Calculated properties

Task: estimate the r²SCAN result for Sc2IrPt3Si4 (space group P-4m2).
Answer: field gradient Vzz (Sc) 1.86 ×10²¹ V/m², field gradient's asymmetry (Sc) 0.17, quadrupole coupling size (Sc) 9.89 MHz and highest NQR line (Sc) 2.11 MHz

Task: estimate the r²SCAN result for Hf4RhGa3 (space group Pmm2).
Answer: field gradient Vzz (Rh) -7.16 ×10²¹ V/m² and field gradient's asymmetry (Rh) 0.82

Q: What does r²SCAN give for Sc2ZnSi2 (space group P4/mbm)?
A: The field gradient Vzz (Sc) is -2.09 ×10²¹ V/m², the field gradient's asymmetry (Sc) is 0.97, the quadrupole coupling size (Sc) is 11.1 MHz, the highest NQR line (Sc) is 2.14 MHz, the field gradient Vzz (Zn) is -0.90 ×10²¹ V/m² and the field gradient's asymmetry (Zn) is 0.00.

Task: estimate the r²SCAN result for Hf2V4Al3C3 (space group C2/c).
Answer: field gradient Vzz (Hf) 4.65 ×10²¹ V/m², field gradient's asymmetry (Hf) 0.84, quadrupole coupling size (Hf) 379 MHz and highest NQR line (Hf) 75.0 MHz

Task: estimate the r²SCAN result for Ca3ReO6 (space group P21/c).
Answer: field gradient Vzz (Re) 15.9 ×10²¹ V/m², field gradient's asymmetry (Re) 0.59, quadrupole coupling size (Re) 746 MHz and highest NQR line (Re) 211 MHz

Q: What does r²SCAN give for Na2GaRhO4 (space group P2/m)?
A: The field gradient Vzz (Ga) is 3.17 ×10²¹ V/m², the field gradient's asymmetry (Ga) is 0.43, the quadrupole coupling size (Ga) is 13.1 MHz, the highest NQR line (Ga) is 6.76 MHz, the field gradient Vzz (Rh) is -2.23 ×10²¹ V/m² and the field gradient's asymmetry (Rh) is 0.93.

Task: estimate the r²SCAN result for YRuGeSi (space group P21/m).
Answer: field gradient Vzz (Ge) -9.74 ×10²¹ V/m², field gradient's asymmetry (Ge) 0.47, quadrupole coupling size (Ge) 46.2 MHz, highest NQR line (Ge) 7.56 MHz, field gradient Vzz (Si) -2.76 ×10²¹ V/m² and field gradient's asymmetry (Si) 0.58

Q: What does r²SCAN give for V2PtC (space group P63/mmc)?
A: The field gradient Vzz (V) is 0.54 ×10²¹ V/m², the field gradient's asymmetry (V) is 0.00, the quadrupole coupling size (V) is 0.676 MHz, the highest NQR line (V) is 0.145 MHz, the field gradient Vzz (C) is 0.07 ×10²¹ V/m² and the field gradient's asymmetry (C) is 0.00.